First-principles data

Q: What does SevenNet-l3i5 (machine-learned potential) give for K substituting for Ti in γ-TiAl (space group P4/mmm) (1 in 16)?
A: The substitutional energy is 3.67 eV.

Task: estimate the optPBE-vdW result for a Co-on-Rh substitution in NiPd6Rh (space group P4/mmm) (1-in-4 replacement) (remark: doubtful: it includes the strain energy of another functional's geometry).
Answer: substitutional energy -0.19 eV

Q: What does SCAN+rVV10 give for a Mo-on-Si substitution (12-fold site) in titanium disilicide (TiSi2) (space group C2/c) (1-in-20 replacement) (remark: doubtful: it includes the strain energy of another functional's geometry)?
A: The substitutional energy is 1.30 eV.

Task: estimate the HSE06 result for a Nb-on-Ti substitution in C15 Co2Ti (space group Fd-3m) (1-in-8 replacement).
Answer: substitutional energy 0.45 eV

Q: What does HSE06 give for P substituting for Se (next to 4 Zn) in CdZn7S6Se2 (space group P1) (1 in 4)?
A: The substitutional energy is 2.50 eV.

Q: What does MACE-MPA-0 (machine-learned potential) give for a Ge-on-Ru substitution in Al3Ru2 (space group I4/mmm) (1-in-10 replacement)?
A: The substitutional energy is 2.44 eV.

Task: estimate the WC result for Cl substituting for Br (site 1 of 2) in CsYIn2Br6 (space group R3) (1 in 18) (remark: doubtful: it includes the strain energy of another functional's geometry).
Answer: substitutional energy -0.31 eV

Q: What does r2SCAN give for a Hg-on-In substitution in pyrochlore-type indium pyrosilicate (1-in-8 replacement)?
A: The substitutional energy is 5.22 eV.

Task: estimate the HSE06 result for an Au-on-Cu substitution (site 5 of 5) in Al3Cu8Ni (space group C2) (1-in-32 replacement) (remark: doubtful: it includes the strain energy of another functional's geometry).
Answer: substitutional energy -0.16 eV

Task: estimate the PBEsol result for a Sb-on-Te substitution in BeTe4Zn3 (space group I-42m) (1-in-16 replacement).
Answer: substitutional energy 1.46 eV

Task: estimate the HSE06 result for a Mo-on-Ti substitution in In3IrPdTi3 (space group P-6) (1-in-9 replacement).
Answer: substitutional energy 1.73 eV

Task: estimate the r2SCAN+D3(BJ)-ATM result for a Sb-on-Se substitution in OSeTe (space group P21/m) (1-in-8 replacement).
Answer: substitutional energy 1.28 eV

Task: estimate the SevenNet-l3i5 (machine-learned potential) result for a Fe-on-Ir substitution in Ag2IrZn5 (space group C2/m) (1-in-4 replacement).
Answer: substitutional energy 1.20 eV

Q: What does LDA give for Cd substituting for Al in AgCu2AlS4 (space group I-42m) (1 in 4) (remark: doubtful: it includes the strain energy of another functional's geometry)?
A: The substitutional energy is 2.37 eV.

Q: What does r2SCAN give for a Li-on-Ga substitution (site 2 of 3) in Au3Ga4PdY2 (space group C222) (1-in-12 replacement)?
A: The substitutional energy is -0.01 eV.

Task: estimate the HSE06 result for a Mo-on-Nb substitution (12-fold site) in Be2Nb3 (space group P4/mbm) (1-in-18 replacement) (remark: doubtful: it includes the strain energy of another functional's geometry).
Answer: substitutional energy -0.33 eV

Task: estimate the r2SCAN result for a Ni-on-Fe substitution in Fe-langasite Fe3O14SbSi2Sr3 (1-in-6 replacement) (remark: not the ground state; doubtful: two programs disagree under PBEsol).
Answer: substitutional energy 2.12 eV

Task: estimate the PET-OMat-S+D3(BJ) (machine-learned potential) result for a Bi-on-Te substitution in ordered ZnSe0.75Te0.25 (space group Pmm2) (1-in-4 replacement).
Answer: substitutional energy 1.52 eV

Task: estimate the PBEsol result for a Pt-on-Rh substitution (site 2 of 2) in NbRh (space group Pmma) (1-in-12 replacement).
Answer: substitutional energy -0.59 eV

Task: estimate the r2SCAN result for a P-on-Ga substitution in SC16 gallium monoarsenide (space group Pa-3) (1-in-16 replacement).
Answer: substitutional energy 1.59 eV

Task: estimate the rVV10 result for Pt substituting for Ta in 1T-TaS2 (space group P-3m1) (1 in 9).
Answer: substitutional energy 2.72 eV

Task: estimate the HSE06 result for a Hf-on-Nb substitution (site 1 of 4) in Nb7Ta2 (space group C2/m) (1-in-28 replacement).
Answer: substitutional energy 0.29 eV

Task: estimate the PBEsol result for a Ru-on-Ti substitution in titanous fluoride (TiF3) (space group Pm-3m) (1-in-8 replacement).
Answer: substitutional energy 6.87 eV

Q: What does r2SCAN give for a Pb-on-Ga substitution in GaLaRh (space group P4/nmm) (1-in-8 replacement)?
A: The substitutional energy is 0.64 eV.